Simulation summary

Task: estimate the LAK on r²SCAN geometries result for an O atom (bonded to 1 In and 2 Ga at 1.86 to 2.12 Å) in a-InGaZnO4 (low density, 4.75 g/cc) (pristine, quenched model 6) (remark: such values missed their lab check; a learned potential made the glass).
Answer: nuclear quadrupole coupling constant C_Q of ¹⁷O 4.73 MHz